β-Mn-type Mo₃Al₂C (100)/cubic RuGe (100) interface by r2SCAN+rVV10 with HSE06 band edges (remark: this method failed a lab check: a barrier's change between two metals on one substrate) -> n-type barrier height 0.34 eV, p-type barrier height 0.21 eV
film of Ag (001) on quartz-type SiO₂ (0001) by r2SCAN+rVV10 with HSE06 band edges -> n-type barrier height 1.83 eV [measured: Ag on SiO2 (amorphous): Schottky barrier for electrons = 4.15 eV (film, zero oxide field, internal photoemission)]
Fm-3m DyH2(111) on P-3m1 Ge2Sb2Te5(0001) by r2SCAN+rVV10 with HSE06 band edges (remark: this method failed a lab check: a barrier's change between two metals on one substrate; 4f levels left out) -> n-type barrier height -0.14 eV, p-type barrier height 0.47 eV
NiSi₂/Si (001) Schottky contact, with Sb segregated at the interface by r2SCAN with HSE06 band edges (remark: this method failed its lab check) -> n-type barrier height -0.08 eV, p-type barrier height 1.20 eV
LaGa₂/β-Ga₂O₃ (001) Schottky contact by r2SCAN with HSE06 band edges (remark: this method failed its lab check) -> n-type barrier height 0.01 eV, p-type barrier height 4.18 eV
LaSi/Si (001) Schottky contact, with Au segregated at the interface by r2SCAN with HSE06 band edges (remark: this method failed its lab check) -> n-type barrier height 0.25 eV, p-type barrier height 0.87 eV
trigonal Ta₂C (01-11)/orthorhombic perovskite NaMgF₃ (001) interface by r2SCAN+rVV10 with HSE06 band edges (remark: this method failed a lab check: a barrier's change between two metals on one substrate) -> n-type barrier height 2.87 eV, p-type barrier height 6.74 eV
rock-salt ThP (100)/rhombohedral InF₃ (11-20) interface by r2SCAN+rVV10 with HSE06 band edges (remark: this method failed a lab check: a barrier's change between two metals on one substrate) -> n-type barrier height 0.22 eV, p-type barrier height 6.22 eV
HfIr₃/Ge (110) Schottky contact by r2SCAN with HSE06 band edges (remark: this method failed its lab check) -> n-type barrier height 0.49 eV, p-type barrier height 0.16 eV
VH2 on GaAs(110) by r2SCAN with HSE06 band edges (remark: this method failed its lab check) -> n-type barrier height 0.21 eV, p-type barrier height 1.01 eV
Ta3B4 on ZnTe(110) by r2SCAN with HSE06 band edges (remark: this method failed its lab check) -> n-type barrier height 0.83 eV, p-type barrier height 1.13 eV
hexagonal Cr₂AlC (0001)/trigonal CaMg₂Sb₂ (0001) interface by r2SCAN+rVV10 with HSE06 band edges (remark: this method failed a lab check: a barrier's change between two metals on one substrate) -> n-type barrier height 0.13 eV, p-type barrier height 1.04 eV